At the r²SCAN level, In2Zr4N (I4_1/amd, no. 141) shows a formation energy from the elements of -0.8 eV per atom.

At the r²SCAN level, interstitial Al in Zr4InN2 (Cmcm) shows a binding energy Eb of one inserted Al atom of -4.45 eV, an insertion voltage for a single Al atom of -1.48 V, a volume change on inserting one Al atom of 20.1 Å3 and a change in total magnetization of the cell upon insertion of one Al atom of 0.00 μ_B.

According to r²SCAN, Al3TcZr2 (P6_3/mmc, no. 194) has a density ρ of 5.75 g/cm³, an E_compound − E_competing phases of -21 meV per atom, an E_coh of 5.34 eV per atom and an electronic DOS g(EF) of 0.54 per eV per atom.

At the r²SCAN level, the (112) surface of InCuNi2 (I4/mmm, no. 139) (NSP calculation) shows a surface energy per unit area of 1.4 J/m2.

According to r²SCAN, the (100) surface of TcBe16Sn15As32 (P-4) has a surface energy per unit area of 0.9 J/m2.

At the r2SCAN for the defects, against the other code's G0W0 band edges level, CaFe2O4-type strontium yttrium oxide shows a p-type pinning level above the G0W0 valence band edge of 1.30 eV and an n-type doping limit below the G0W0 CBM of 0.57 eV.

At the RPBE level, the (31-1) surface of Zn2Zr4O (C2/m, no. 12) shows a hydrogen adsorption energy calculated with the RPBE functional of -0.98 eV.

At the r²SCAN level, Mg5Sc7 (Cm, no. 8) shows a formation energy from the elements of 0.0 eV per atom.